gaseous SiF2I, name: difluoroiodosilyl radical / B2GP-PLYP-D3(BJ)//ωB97X-D3(BJ) / adiabatic ionisation energy: 8.09 eV
gaseous NiCl, name: nickel monochloride / PBE0-D3(BJ)//ωB97X-D3(BJ) (remark: not checked against measurements) / adiabatic ionisation energy: 9.05 eV
gaseous FeS, name: iron monosulfide / CCSD(T)//ωB97X-D3(BJ) (remark: not checked against measurements; a ground state's spin is unsure) / adiabatic ionisation energy: 7.97 eV / adiabatic electron affinity: 1.84 eV / vertical detachment energy of the anion: 1.95 eV
gaseous GaH2(NEtMe), name: (ethylmethylamido)dihydridogallium / ωB97M-V//ωB97X-D3(BJ) (remark: not checked against measurements) / adiabatic ionisation energy: 7.77 eV
gaseous SFBr, name: bromofluorosulfur / r2SCAN-D4//ωB97X-D3(BJ) / adiabatic ionisation energy: 9.25 eV
gaseous TiCl3I, name: trichloroiodotitanium / B2GP-PLYP-D3(BJ)//ωB97X-D3(BJ) (remark: not checked against measurements) / adiabatic ionisation energy: 9.74 eV / adiabatic electron affinity: 2.66 eV
gaseous C2H5, name: ethyl radical / B2GP-PLYP-D3(BJ)//ωB97X-D3(BJ) / adiabatic ionisation energy: 8.09 eV
gaseous Ti(SiH3)(OMe)2, name: dimethoxo(silyl)titanium / ωB97M-V//ωB97X-D3(BJ) (remark: not checked against measurements; a ground state's spin is unsure) / adiabatic ionization potential with rearrangement of the cation: 6.63 eV